Calculated properties

formula	space group	system	method	result	lab value
wurtzite MgTe	-	ε_biax = -1% in the (11-20) plane	GGA-PBEsol	εs 7.9	unstrained MgTe (β, wurtzite, P63mc): static permittivity = 6.1
ordered Ge0.5Sn0.5S	P4mm	-	DFT-LDA	lowest optical-branch frequency at the BZ center (negative for an imaginary mode) -28.45 cm-1	-